Computed values

According to transition-state theory with Eckart tunneling on PBE0-D3(BJ)//ωB97X-D3(BJ), the protonolysis channel of the gas-phase In(CH3)3 + HN(CH3)2 reaction leading to In(N(CH3)2)(CH3)2 + CH4 (remark: the same calculation in ωB97M-V missed its lab check on rates) has a log10 of the rate constant in cm³ molecule⁻¹ s⁻¹ (100 °C, high-pressure limit) of -21.9, a log10 of the rate constant in cm³ molecule⁻¹ s⁻¹ (200 °C, high-pressure limit) of -20.6, a log10 of the rate constant in cm³ molecule⁻¹ s⁻¹ (300 °C, high-pressure limit) of -19.6 and a log10 of the rate constant in cm³ molecule⁻¹ s⁻¹ (400 °C, high-pressure limit) of -18.9.